Simulation summary

YLuCl6, sheet, +0.75% biaxial strain in its plane; GGA-PBE; strain energy 0.038 meV atom⁻¹; mean in-plane stress (σxx + σyy)/2 (negative in compression) 0.200 N/m
Hg2STe (P-4m2), +0.5% uniaxial strain along [001]; PBE+D4+SOC; strain energy 0.055 meV atom⁻¹; σ_uniaxial (tensile > 0) 0.102 GPa
rock-salt ScN (Fm-3m), +3% biaxial strain in the (001) plane, other dimensions held; PET-OMat-S (machine-learned potential); strain energy 27.92 meV atom⁻¹; mean in-plane normal stress in the tension-positive convention 11.93 GPa
GeSi3 (P2/m), under biaxial strain of +0.8% in the (001) plane; GGA-PBEsol; strain energy 1.508 meV atom⁻¹; mean in-plane normal stress in the tension-positive convention 1.512 GPa
MgZnO2 (P3m1), +2% uniaxial strain along [0001], other dimensions held; rigid-ion Morse (force field); strain energy 2.226 meV atom⁻¹; σ_uniaxial (tensile > 0) 3.034 GPa
Cs2Tl2Br3Cl3 (Fmm2), +0.8% uniaxial strain along [010]; MACE-MPA-0 (machine-learned potential); strain energy 0.174 meV atom⁻¹; σ_uniaxial (tensile > 0) 0.174 GPa
CdZn3O4 (Pm), +3% biaxial strain parallel to (001), zero out-of-plane strain; r2SCAN meta-GGA (remark: doubtful: it includes the strain energy of another functional's geometry); strain energy 48.28 meV atom⁻¹
Y2Fe5Ni5 (Amm2), under biaxial strain of +2% in the (001) plane; GGA-PBE (remark: doubtful); strain energy 7.761 meV atom⁻¹
zinc-blende indium monophosphide, under biaxial strain of -1.5% in the (001) plane; GGA-PBE; strain energy 3.427 meV atom⁻¹; mean in-plane normal stress in the tension-positive convention -1.347 GPa
Ni4B3 (Pnma), under biaxial strain of +1.6% in the (010) plane; PET-OMAD-S (machine-learned potential); strain energy 3.598 meV atom⁻¹; mean in-plane normal stress in the tension-positive convention 4.227 GPa
tungsten(IV) sulfide (WS2), two-dimensional structure, isotropic in-plane strain of +2%; GGA-PBEsol; strain energy 13.26 meV atom⁻¹; mean in-plane stress (σxx + σyy)/2 (negative in compression) 3.571 N/m
Ge2Sb2Te5 (Cm), +2% uniaxial strain along [001]; MACE-MPA-0 (machine-learned potential); strain energy 1.543 meV atom⁻¹; σ_uniaxial (tensile > 0) 0.737 GPa
Cd4ZnTe5 (Cm), under biaxial strain of -1.5% in the (001) plane; MACE-MPA-0 (machine-learned potential); strain energy 2.308 meV atom⁻¹; mean in-plane normal stress in the tension-positive convention -0.706 GPa
trimagnesium diantimonide (Mg3Sb2) (P-3m1), uniaxially strained by +1.6% along [0001]; DFT-LDA; strain energy 1.492 meV atom⁻¹; σ_uniaxial (tensile > 0) 1.217 GPa
W4MoC5 (Cm), -3% strain along [010], no Poisson relaxation; MACE-MPA-0 (machine-learned potential); strain energy 24.02 meV atom⁻¹; σ_uniaxial (tensile > 0) -25.96 GPa
VTi3Si4 (Pmmm), under biaxial strain of -0.5% in the (001) plane; MACE-MPA-0 (machine-learned potential); strain energy 0.376 meV atom⁻¹; mean in-plane normal stress in the tension-positive convention -0.846 GPa
Sr2HfTiO6 (Pmm2), shear strain of +3% between the [010] and [100] directions; PET-MAD-S 1.6 (machine-learned potential); strain energy 3.398 meV atom⁻¹; shear stress σs 2.787 GPa
CdZn3Te4 (Amm2), +2.4% uniaxial strain along [001]; bond-order (force field); strain energy 1.953 meV atom⁻¹; σ_uniaxial (tensile > 0) 0.921 GPa
stannite Cu2CdGeSe4 (I-42m), -2.4% biaxial strain in the (001) plane; PBEsol+U; strain energy 6.044 meV atom⁻¹; mean in-plane normal stress in the tension-positive convention -1.790 GPa
ZrTiS2Se2, two-dimensional structure, uniaxially strained by +2% along a shortest lattice vector; GGA-PBE; strain energy 2.693 meV atom⁻¹; 2D uniaxial stress σ (positive in tension) 1.219 N/m
Ag2MgHgAs2S6 (P1), uniaxially strained by -1.5% along [100]; r2SCAN meta-GGA; strain energy 0.897 meV atom⁻¹; σ_uniaxial (tensile > 0) -0.820 GPa
Zr2TiNiSi4 (Pm), under biaxial strain of -4.5% in the (100) plane; MACE-MPA-0 (machine-learned potential); strain energy 48.33 meV atom⁻¹; mean in-plane normal stress in the tension-positive convention -12.14 GPa
Y2OTe2 (P-6m2), +2% uniaxial strain along [0001]; GGA-PBE; strain energy 5.272 meV atom⁻¹; σ_uniaxial (tensile > 0) 2.937 GPa
disilver carbonate (Ag2CO3) (P2_1/m), -2.4% strain along [010], no Poisson relaxation; WC; strain energy 3.963 meV atom⁻¹; σ_uniaxial (tensile > 0) -4.440 GPa